DFT results

Within r2SCAN+rVV10, Ba-doped antipolar orthorhombic Pbca HfO2 with 3.12% Ba on the cation sites and 1.56% charge-compensating O vacancies on the O sites (clamped to the polar phase's (111) plane at +1% biaxial strain, in its own lowest orientation, one quasi-random Hf31BaO63 cell) (remark: not checked against measurements) is found to have a calculated electronic band gap (counting any defect levels) of 4.7 eV.
rutile TiO2 with 1 Ti replaced by Zr in a supercell of 8 formula units ((101) film clamped to the lattice of MoO2, space group P1) was studied in DD-PBE0 on r2SCAN+rVV10 geometries (remark: not checked against measurements; for one orientation of the dopants), where its calculated electronic band gap equals 3.4 eV.
gallium-doped TiO2 anatase with interstitial lithium (2 Ga in place of Ti and 2 Li_int in 8 formula units) (lowest arrangement found, stress-free, space group P-1) was studied in HSE06 on r2SCAN+rVV10 geometries (remark: not checked against measurements), where its calculated electronic band gap equals 3.6 eV.
zincblende Al0.67Sc0.33N with 6.25% Hf and 2.08% charge-compensating vacancies on the cation sublattice (stress-free, one quasi-random Al28Sc16Hf3N48 cell) was studied in HSE06 on r2SCAN+rVV10 geometries (remark: this method missed its lab check), where its calculated electronic band gap (counting any defect levels) equals 2.8 eV.
Within GGA-PBEsol, rutile TiO2 ((100) film at +0.5% biaxial strain, space group C2) (remark: not checked against measurements; its symmetry isn't settled) is found to have a calculated electronic band gap of 1.9 eV.
Within DD-PBE0 on r2SCAN+rVV10 geometries, rutile TiO2 with 2 Al for Ti and 1 O vacancy in 16 formula units (lowest arrangement found, (110) film strained 50% of the way to the lattice of SnO2, space group Cm) (remark: not checked against measurements; the rutile cell can't hold a distortion that may lower it; for one orientation of the dopants) is found to have a calculated electronic band gap of 3.4 eV.
Within HSE06 on r2SCAN+rVV10 geometries, polar orthorhombic (Pca21) Hf0.5Zr0.5O2 with Al on 6.25% of the cation sites, Sc on 6.25% of the cation sites and compensating vacancies on 3.12% of the O sites (stress-free, one quasi-random Hf14Zr14Al2Sc2O62 cell, lowest unconstrained path found for polarization reversal in 32 formula units) (remark: a more distorted form of the stress-free polar phase is lower) is found to have a calculated electronic band gap (at the transition state) of 5.0 eV.
polar orthorhombic (Pca21) Hf0.5Zr0.5O2 with Sc on 6.25% of the cation sites and compensating vacancies on 1.56% of the O sites (clamped to the polar phase's (111) plane at -2% biaxial strain, in its own lowest orientation, one quasi-random Hf15Zr15Sc2O63 cell) was studied in GGA-PBEsol (remark: not checked against measurements), where its calculated electronic band gap (counting any defect levels) equals 3.5 eV.
Within HSE06 on r2SCAN+rVV10 geometries, polar orthorhombic (Pca21) ZrO2 with Ce on 12.5% of the cation sites ((111) film at 0% biaxial strain, one quasi-random Zr28Ce4O64 cell) (remark: not checked against measurements) is found to have a calculated electronic band gap (counting any defect levels) of 3.9 eV.
an anatase cell of 12 TiO2 units in which magnesium replaces 1 of the titanium atoms and 1 oxygen atom is missing (lowest arrangement found, stress-free, space group P1) was studied in DD-PBE0 on r2SCAN+rVV10 geometries (remark: not checked against measurements), where its calculated electronic band gap equals 4.2 eV.
Within HSE, monoclinic ZrO2 (P21/c) with Al on 6.25% of its metal sites, 1.56% of its O sites vacant as charge compensation and an extra 3.12% vacant without it (stress-free, one quasi-random Zr30Al2O61 cell) (remark: not checked against measurements) is found to have a calculated electronic band gap (counting any defect levels) of 1.6 eV.
Ca and Hf co-doped wurtzite AlN (16.7% and 16.7% of cation sites, respectively) ((0001) film at +3% biaxial strain, one quasi-random Al32Ca8Hf8N48 cell) was studied in HSE06 on r2SCAN+rVV10 geometries (remark: this method missed its lab check), where its calculated electronic band gap (counting any defect levels) equals 2.8 eV.